InAl2GaO6 in R3, #146 by RPBE+D3 (remark: doubtful: it includes the strain energy of another functional's geometry) => ΔE_mix vs. R3 InAl3O6 and R3 InGa3O6 13.31 meV per atom